Computed values

formula; symmetry; case; functional; remark; maximum PF/τ at 300 K with a Seebeck coefficient of at least 100 μV/K in magnitude [×10¹⁰ W/(m K² s)]
rhombohedral Y3In3TiS8; R-3m, no. 166; electrons; r2SCAN with spin–orbit coupling; The undoped crystal's own electrons and holes change the coefficient by 10 μV/K or more up to 10²⁰ per cm³ at 300 K, up to 10²⁰ at 600 K and up to 10²¹ at 900 K, and the second set's often at heavier doping and lower temperature too. Those values, of which some even have their sign reversed, hang on the gap, and on giving electrons and holes the same relaxation time. r2SCAN usually makes a gap too narrow. HSE06 gives these bands a gap of 0.30 eV; 4.3